compound & case & method & ⟨d(H–Si)⟩ over 2 Si neighbors of the defect H [angstrom] & ⟨d(N–Si)⟩ over 2 Si neighbors of the defect N [angstrom] \\
\hline
3C-SiC & N-H pair (N_C–H_i), 3C, charge state 0, point group C2v & HSE06 at r2SCAN's lattice & 1.702 & 1.854 \\